Simulation summary

Formula & System & Method & Isotropic part of the nitrogen-14 hyperfine tensor [MHz] & ¹⁴N anisotropic hyperfine constant b (A∥ = a + 2b) [MHz] & e²Qq/h (¹⁴N) [MHz] & Spin density integrated over the atom's Voronoi cell [electrons] \\
\hline
gallium nitride (GaN) & point defect Ag$_{\mathrm{Ga}}$, charge 0, spin 1, about Cs symmetry, nucleus: N with 3 Ga at 1.89 to 1.92 Å and 1 Ag at 2.13 Å, 3.49 Å from the atom with the most spin, mean of 2 alike & PBEsol on HSE06 geometries & 3.17 & 3.31 & -0.80 & 0.177 \\